We ran HSE06 on an O vacancy in amorphous InGaZnO4 of low density (5.53 g/cm³) (168-atom sample no. 4, Fermi level at the conduction band minimum, against ½O2) (remark: a learned potential made the glass; not checked against measurements; corrected for the glass's own relaxation) and found that its minimum formation energy among the sites for charge +2 is 2.64 eV.